Computed values

## bare Ta(110) surface, Si atom (bonded to 3 C and Cl) of intact adsorbed SiMe3Cl, coverage 0.81 × 10¹⁴ cm⁻²
PBEsol ΔSCF on r2SCAN+rVV10 geometries results
remark: its lab check passed, but had no case like this; at best metastable, as a reacted form is lower; a charge-transfer final state, so the main line may lie higher
binding energy of the Si 2p3/2 photoemission line (zero at the Fermi level, calibrated using one measured line): 101.17 eV

## wurtzite AlN (P63mc), Sc on Al's site next to Zr on Al's site, charge 0, spin 1/2, about C1 symmetry, nucleus: Al with 4 N at 1.88 to 1.89 Å, 3.2 Å from the atom with the most spin
hybrid DFT (HSE06) results
remark: the isotropic part lacks core polarization
²⁷Al principal hyperfine constant A_ii (smallest in magnitude): 15.3 MHz
²⁷Al principal hyperfine constant A_ii (middle in magnitude): 15.6 MHz
largest-magnitude principal value of the ²⁷Al hyperfine tensor: 17.7 MHz

## Si0.5Ge0.5(100)-(2×1) with one F per dimer atom, etch step (*Ge)GeF3 + *Ge-F → *Ge + *Ge + GeF4(g) (GeF4 leaving, with a neighbour's F; once the site has reacted with 2 F2), surface area of 1.22 nm² per cell
HSE06-D3(BJ)//r2SCAN+rVV10 results
remark: r2SCAN+rVV10 missed its lab check on barriers; a higher saddle may lie on the way; one random arrangement of the alloy; the saddle covers only a later part of the step
reaction barrier: 1.54 eV
maximum energy climb along the path through desorption, from any state to a later one: 1.54 eV

## hydroxylated monoclinic HfO2(-111), with 2.3 terminal OH and 2.3 bridging OH per nm², C atom (bonded to O and Co; C-O 1.14 Å, C-Co 1.78 Å) of intact adsorbed Co(CO)3(NO), coverage 0.76 per nm²
r2SCAN on r2SCAN+rVV10 geometries results
remark: a bond of the surface opens
Bader atomic charge q(C) in the electronic ground state: 0.98 e

## amorphous In-Ga-Zn oxide (In:Ga:Zn = 5:1:3), Zn atom (bonded to 4 O; 2.78 Å from the defect) at an O vacancy with one H 3.8 Å away (charge -1; as H on metal; the missing O was bonded to 1 Ga and 2 Zn; the metals nearest to the vacant site are In at 1.6 Å, In at 1.8 Å, Zn at 1.9 Å, Zn at 3.5 Å and In at 3.6 Å)
HSE06 on r2SCAN geometries results
remark: such values missed their lab check; a learned potential made the glass; it may ionize in a larger cell; metals trap two of the electrons, and in HSE06 such forms are almost never as stable as charge +1
⁶⁷Zn quadrupolar coupling constant C_Q: 26.0 MHz

## zinc-blende ZnS (F-43m), Na on Zn's site next to a vacancy of S, charge +1, atom: S with 3 Zn at 2.28 to 2.30 Å and 1 Na at 2.63 Å, 2.6 Å from the defect
r2SCAN ΔSCF results
remark: such values missed their lab check, which had only other elements
S 2p core-level shift relative to the perfect crystal: -0.29 eV
initial-state S 2p binding-energy shift with respect to the pristine crystal: -0.40 eV
final-state relaxation contribution to the S 2p BE shift from the perfect-lattice value: 0.11 eV

## gallium zinc oxide (amorphous, 5 Ga per 1 Zn), Ga atom (bonded to 5 O at 1.85 to 2.05 Å), defect-free quenched configuration #5
DFT (r2SCAN) results
remark: such values missed their lab check; a learned potential made the glass
⁷¹Ga quadrupolar coupling constant C_Q: -17.8 MHz
EFG asymmetry parameter η: 0.08

## dissociation of adsorbed CH3CH2CH2CH2 into adsorbed CH3CH2CH2CH and H on the Co/Si-terminated CoSi2(110) surface
optB88-vdW//rev-vdW-DF2 results
remark: the same calculation in rev-vdW-DF2 missed its lab check; the barrier may be too low, as DFT didn't follow the whole path
energy barrier for the surface reaction from the adsorbed initial state: 0.73 eV

## wurtzite gallium mononitride, Mg_Ga-Ge_Ga associate, charge state 0, C1 symmetry
RPBE at r2SCAN's lattice results
mean separation of the defect's magnesium atom from 4 neighbouring nitrogen atoms: 2.029 Å

## amorphous InGaZnO_x (In/Ga/Zn molar ratio 2/1/3), O atom (bonded to 2 Ga and 1 Zn; 3.73 Å from the defect) at interstitial H (charge -1; as H on metal; nearest metals Zn at 1.7 Å, Zn at 1.8 Å, Zn at 1.9 Å, Ga at 3.5 Å and In at 3.5 Å)
DFT (r2SCAN) results
remark: not checked against measurements; a learned potential made the glass; usually not the lowest form at this charge; includes a lasting rearrangement of the glass; without the cell's charged background, about 0.2 eV higher per unit of positive charge; with the core hole its sign may differ
initial-state contribution to the O 1s binding energy shift from the average over O atoms in the defect-free film: -0.33 eV
change in the atom's initial-state O 1s binding energy on introducing the defect: -0.06 eV

## second reaction intermediate (IM2) in the aqueous-phase Al–Sb scission of the AlSb model cluster Al(OH)2(H2O)-SbH2 by HCl, 3 further explicit waters, etchant at 1 mol/L, its parts already together, a path on which the metal first binds the new group; at this point: with the bond broken and a new group other than water on the metal
ωB97M-V/SMD//B3LYP-D4 results
bond order (Wiberg) of the new Al–Cl linkage: 0.64

## amorphous InGaZnO_x (In/Ga/Zn molar ratio 4/1/1), O atom (bonded to 4 In; 2.65 Å from the defect) at an O vacancy with one H 3.5 Å away (charge -1; as H on metal; the missing O was bonded to 2 In and 1 Ga; the metals nearest to the vacant site are In at 1.7 Å, In at 1.8 Å, In at 2.1 Å, In at 3.0 Å and In at 3.6 Å)
DFT (r2SCAN) results
remark: such values missed their lab check; a learned potential made the glass; it may ionize in a larger cell; metals trap two of the electrons, and in HSE06 such forms are almost never as stable as charge +1
¹⁷O NMR quadrupolar coupling parameter C_Q: 1.96 MHz
EFG asymmetry parameter η: 0.56

## MoCp(CO)2(NO) adsorbed on Mo(110) precovered with 4.6 O per nm², in-plane cell area 1.75 nm²
rev-vdW-DF2 results
remark: this method missed its lab check on clean surfaces; an adsorbed state may be short-lived; it may split as it lands
adsorption energy difference from the bare surface (positive if weaker): 0.14 eV

## amorphous In-Ga-Zn oxide (In:Ga:Zn = 3:2:1), O atom (bonded to 2 In, 1 Ga and 1 Zn; 3.35 Å from the defect) at an O vacancy holding one H (charge -1; as H on metal; the missing O was bonded to 2 In, 1 Ga and 1 Zn; nearest metals Ga at 1.9 Å, Zn at 2.1 Å, In at 2.2 Å, In at 2.4 Å and In at 3.6 Å)
LAK on r2SCAN geometries results
remark: such values missed their lab check; a learned potential made the glass; it may ionize in a larger cell; metals trap two of the electrons, and in HSE06 such forms are almost never as stable as charge +1
¹⁷O NMR quadrupolar coupling parameter C_Q: 1.41 MHz

## indium gallium oxide (amorphous, 1 In per 2 Ga), O atom (neighbours Ga at 1.86 Å (which has 4 O), In at 2.02 Å (4 O), In at 2.34 Å (5 O); 1.7 Å from the defect) at an O vacancy (charge +2; the missing O was bonded to 2 In and 1 Ga; nearest metals In at 1.6 Å, Ga at 2.6 Å, In at 2.6 Å, Ga at 3.1 Å and Ga at 3.6 Å), broadening = 1 eV, energy calibrated to expt. ZnO peak
LAK with a full core hole on r2SCAN geometries results
remark: such values missed their lab check; a learned potential made the glass; includes a lasting rearrangement of the glass
onset energy of the oxygen K-edge NEXAFS spectrum at the 0.25 Mb level: 530.90 eV
E_centroid (O K-edge XAS, 528–548 eV): 538.31 eV
oxygen K-edge absorption peak energy (1st of 2 peaks): 532.2 eV
O K-edge absorption peak energy (2nd of 2 peaks): 541.4 eV

## bulk AlAs (F-43m) in which 3.12% of the aluminum sites are occupied by cadmium (impurity density 6.8×10²⁰ cm⁻³), neutral dopants on a regular lattice, r2SCAN cell of the dopant-free crystal, SOC off
HSE06 on r2SCAN geometries results
remark: not checked against measurements
ΔE_VBM (doped minus undoped, host cores aligned): 0.160 eV
Bloch spectral weight of the VB edge: 83 %
proportion of the VBM wavefunction residing on Cd: 4.9 %
dopant-induced CB edge shift (host-core reference): 0.054 eV
fraction of spectral weight preserved at the conduction band edge: 98 %
Cd character at the bottom of the conduction band: 1.3 %